Calculated properties

Sc3CuO6 (Ia-3) was studied in r2SCAN, where its largest atomic magnetic moment equals 1.00 μB, its magnetization equals 0.00 T and its ferromagnetic stabilization energy relative to the lowest competing magnetic order equals -9 meV per magnetic atom.
Within r²SCAN+U, CuBaO2 (Cmcm) (remark: the magnetic order is undecided) is found to have a largest atomic magnetic moment of 0.62 μB, a magnetization of 0.00 T and a ferromagnetic stabilization energy relative to the lowest competing magnetic order of 0.0 meV per magnetic atom.
Within r²SCAN+U+rVV10, SnTiFeO6 (Cm) is found to have a largest atomic magnetic moment of 3.94 μB, a magnetization of 0.00 T and a ferromagnetic stabilization energy relative to the lowest competing magnetic order of -137 meV per magnetic atom.
Fe2Au5As3 (Fmmm) was studied in r²SCAN+rVV10, where its largest atomic magnetic moment equals 2.98 μB, its magnetization equals 0.00 T, its unsigned degree of spin polarisation at E_F equals 0.00 % and its ferromagnetic stabilization energy relative to the lowest competing magnetic order equals -88 meV per magnetic atom.
Ca5CAs2 (P-1) was studied in r²SCAN+rVV10, where its largest atomic magnetic moment equals 0.10 μB and its magnetization equals 0.00 T.
Mn2BaN2 (I4/mmm) was studied in r2SCAN, where its largest atomic magnetic moment equals 3.28 μB, its magnetization equals 0.00 T and its ferromagnetic stabilization energy relative to the lowest competing magnetic order equals -670 meV per magnetic atom.
Sr6Ge (P21/m) was studied in r2SCAN, where its largest atomic magnetic moment equals 0.10 μB, its magnetization equals 0.00 T and its unsigned degree of spin polarisation at E_F equals 25 %.
Within r²SCAN+U, Ti2HfO5 (P63/mmc) is found to have a largest atomic magnetic moment of 0.57 μB, a magnetization of 0.00 T and a ferromagnetic stabilization energy relative to the lowest competing magnetic order of -73 meV per magnetic atom.
Within r2SCAN, Cu2FeMg (Cm) (remark: the magnetic order is undecided) is found to have a largest atomic magnetic moment of 2.85 μB, a magnetization of 0.57 T, an unsigned degree of spin polarisation at E_F of 21 % and a ferromagnetic stabilization energy relative to the lowest competing magnetic order of 0.0 meV per magnetic atom.
WRuO6 (P-1) was studied in r²SCAN+rVV10 (remark: the magnetic order is undecided), where its largest atomic magnetic moment equals 0.09 μB, its magnetization equals 0.00 T, its unsigned degree of spin polarisation at E_F equals 70 % and its ferromagnetic stabilization energy relative to the lowest competing magnetic order equals 3 meV per magnetic atom.
MoTaHfSe6 (P-1) was studied in r²SCAN+rVV10, where its largest atomic magnetic moment equals 0.81 μB, its magnetization equals 0.00 T and its ferromagnetic stabilization energy relative to the lowest competing magnetic order equals -36 meV per magnetic atom.
Within r2SCAN, Zr5CaC3 (P-3m1) (remark: the magnetic order is undecided) is found to have a largest atomic magnetic moment of 0.13 μB, a magnetization of 0.02 T and an unsigned degree of spin polarisation at E_F of 10 %.
Within r2SCAN, Fe7Mo2Ti4 (R-3m) is found to have a largest atomic magnetic moment of 2.54 μB, a magnetization of 0.72 T and an unsigned degree of spin polarisation at E_F of 18 %.
Within r2SCAN, Pt3RhCo4 (P4/mmm) is found to have a largest atomic magnetic moment of 2.23 μB, a magnetization of 1.15 T, an unsigned degree of spin polarisation at E_F of 58 % and a ferromagnetic stabilization energy relative to the lowest competing magnetic order of 57 meV per magnetic atom.
Within r²SCAN+U+rVV10, TiCrF8 (P-1) (remark: the magnetic order is undecided) is found to have a largest atomic magnetic moment of 1.55 μB, a magnetization of 0.19 T and a ferromagnetic stabilization energy relative to the lowest competing magnetic order of 0.0 meV per magnetic atom.
Within r²SCAN+rVV10, IrBi2O7 (Imma) is found to have a largest atomic magnetic moment of 0.81 μB, a magnetization of 0.00 T, an unsigned degree of spin polarisation at E_F of 0.00 % and a ferromagnetic stabilization energy relative to the lowest competing magnetic order of -97.1 meV per magnetic atom.